First-principles data

orthorhombic Pd4AuSnAs2 in Immm, no. 71 / LDA (remark: doubtful: it includes the strain energy of another functional's geometry) / energy relative to the composition-weighted average of Au5SnAs2 and Pd5SnAs2 in their Immm forms: 1.060 meV per atom